Q: What does LAK ΔSCF on r2SCAN geometries give for an In atom (neighbours O at 2.11, 2.12, 2.16, 2.19 and 2.20 Å; nearest metal Ga at 3.18 Å) in amorphous In-Ga oxide (In:Ga = 1:5) (defect-free, quenched sample 7) (remark: not checked against measurements; a learned potential made the glass)?
A: The In 3d XPS binding energy shift vs. the mean over In atoms in the defect-free film is -0.08 eV.

Task: estimate the r2SCAN ΔSCF result for an In atom (neighbours O at 2.10, 2.14, 2.14 and 2.21 Å; H at 1.80 Å; nearest metal In at 3.32 Å; 1.8 Å from the defect) at an O vacancy with one H 3.1 Å away (charge -1; as H on metal; the missing O was bonded to 4 In; the metals nearest to the vacant site are In at 1.7 Å, In at 1.9 Å, In at 2.2 Å, In at 3.1 Å and In at 3.7 Å) in amorphous phase of In-Ga-Zn-O with 10:1:1 cation stoichiometry (remark: not checked against measurements; a learned potential made the glass; it may ionize in a larger cell; metals trap two of the electrons, and in HSE06 such forms are almost never as stable as charge +1; without the cell's charged background, about 0.2 eV higher per unit of positive charge).
Answer: In 3d XPS binding energy shift vs. the mean over In atoms in the defect-free film 0.16 eV